First-principles data

- Ag3Cu2AuIn2 (Pmm2): PW91 (remark: doubtful: it includes the strain energy of another functional's geometry) formation energy referenced to the Pmm2 phases of Ag3Cu3In2 and Ag3Au3In2 -6.376 meV/atom